Within PBE, CoSi₂-contacted silicon with a type-B interface and 1/3 P occupancy of plane 0 at a doping level of 3×10²⁰/cm³ is found to have an electron injection barrier of 0.422 eV, an interfacial separation energy of 2.44 J/m^2, a depth of the Fermi energy within the bands of the slab itself of 0.00 eV and a log₁₀ of the contact resistivity for p-type doping of -9.02 Ω cm².